Simulation summary

Task: estimate the LDA result for WC-type NbN (P$\bar{6}$m2) ((10$\bar{1}$0) plane strained biaxially by -1.2%).
Answer: DOS near E$_{F}$ (about ±0.2 eV) 0.126 states/eV per atom

Q: What does PW91 give for D022 TiAl3 (I4/mmm)?
A: The DOS near E$_{F}$ (about ±0.2 eV) is 0.448 states/eV per atom and the average v$_{F}$ is 4.526 10⁵ m/s.